{"compound": "TiSn2", "space_group": "Fddd, orthorhombic", "system": "(111) facet", "method": "DFT (r2SCAN)", "work function Φ [eV]": 4.1}
{"compound": "ScV3O9", "space_group": "C2/c, monoclinic", "method": "DFT (r2SCAN)", "bulk elastic modulus [GPa]": 34}